DFT results

formula & system & theory & remark & max. height of film O above the film's terminating cation layer [Å] \\
\hline
a shorted capacitor of polar (Pca21) ZrO2 (001) between W(110) electrodes & 8 cation planes thick, bcc W strained to fit the film, abrupt single-domain model, polarization counted from cubic fluorite, with 1/2 O added and 1/2 H added for each outermost cation at its top interface, polarized toward the top interface, at the interface that the polarization points toward & r2SCAN+rVV10 & not checked against measurements & 1.49 \\